First-principles data

Formula, Case, Method, Remark, Result
wurtzite AlN with Ca on 8.33% of the cation sites and Hf on 8.33% of the cation sites, "stress-free, one quasi-random Al40Ca4Hf4N48 cell, single domain", HSE06, not checked against measurements, stiffness coefficient C11 331 GPa; stiffness coefficient C12 139 GPa; stiffness coefficient C13 118 GPa; stiffness coefficient C33 286 GPa; stiffness coefficient C44 102 GPa
Langmuir–Hinshelwood step cyclo[C(CHCH3)CHCHCHCH](a) + O(a) → cyclo[C(CHCH2)CHCHCHCH](a) + OH(a) over Ir(111), -, optB88-vdW//rev-vdW-DF2, not checked against measurements, ΔE of reaction with adsorbates at infinite separation 0.22 eV
"In-Ga-Zn oxide (amorphous, 2:2:1 metal atomic ratio)", "H atom (of a hydroxyl; nearest O at 0.995 and 1.74 Å; its O has Ga at 1.92 Å (which has 5 O), Zn at 2.00 Å (4 O)) at interstitial H (charge +1; as a hydroxyl; nearest metals Ga at 2.3 Å, Zn at 2.5 Å, Zn at 2.9 Å, In at 3.0 Å and In at 3.1 Å)", LAK on r2SCAN geometries, "such values missed their lab check, which had only other elements; a learned potential made the glass", ²H quadrupole coupling constant C_Q 0.208 MHz; electric field gradient asymmetry parameter 0.08
Wulff shape of rock salt (Fm-3m) MgO, "with water at a chemical potential of -1.0 eV from a free molecule's energy at 0 K, built from the faces (100), (110), (210)", r2SCAN+rVV10, not checked against measurements, area share of the (100) faces 0.0 %; area share of the (110) faces 74 %; area share of the (210) faces 26 %